CsCl-type TiRu, substitutional rhodium on the titanium site (RhTi), site fraction 1/16 by rev-vdW-DF2 (remark: doubtful: it includes the strain energy of another functional's geometry) → substitution energy 2.44 eV
Tl2Pd3Se4(110) slab in Fmmm, 10.8 Å thick by HSEsol → calculated direct band gap 0.736 eV
ScNbP(010) slab in Pnma, 7.1 Å thick by DFT (r2SCAN) → nearest-neighbor distance averaged over all atoms 2.582 Å, vertical distance between the film's topmost and bottommost nuclei 5.287 Å, minimum nearest-neighbour distance 2.500 Å
Ti3Ni2Si4(001) slab in C2/m, 13.6 Å thick by DFT (r2SCAN) → nearest-neighbor distance averaged over all atoms 2.353 Å, vertical distance between the film's topmost and bottommost nuclei 11.59 Å, minimum nearest-neighbour distance 2.217 Å